DFT-r2SCAN gives orthorhombic UFeKS3 (space group Cmcm) (remark: metallic, and in good metals electrons carry most of the heat) a K/G of 2.00, a longitudinal acoustic velocity of 3.25 km/s, a transverse wave speed cT of 1.78 km/s, an average sound velocity of 1.99 km/s, a T_Debye of 205 K and a κ_min of 0.45 W/(m K).

r2SCAN+U predicts that cubic Cr4Mn3LaO12 (space group Im-3) has a K/G of 1.92, a longitudinal acoustic velocity of 8.02 km/s, a transverse wave speed cT of 4.45 km/s, an average sound velocity of 4.95 km/s, a T_Debye of 681 K and a κ_min of 2.0 W/(m K).

DFT-r2SCAN gives tetragonal Pt7ScSi2 (space group I4/mmm) (remark: metallic, and in good metals electrons carry most of the heat) a K/G of 2.74, a longitudinal acoustic velocity of 4.61 km/s, a transverse wave speed cT of 2.28 km/s, an average sound velocity of 2.56 km/s, a T_Debye of 306 K and a κ_min of 0.82 W/(m K).

DFT-r2SCAN predicts that Sc4CoAg3 (space group P4/mmm) (remark: metallic, and in good metals electrons carry most of the heat) has a K/G of 2.43, a longitudinal acoustic velocity of 4.77 km/s, a transverse wave speed cT of 2.46 km/s, an average sound velocity of 2.75 km/s, a T_Debye of 308 K and a κ_min of 0.76 W/(m K).